cubic W3TiN4 [Pm-3m, #221] by DFT-r2SCAN -> total magnetic moment per atom 0.00 μB per atom
high-temperature clinoenstatite (MgSiO3) [C2/c] by DFT-r2SCAN -> total magnetic moment per atom 0.00 μB per atom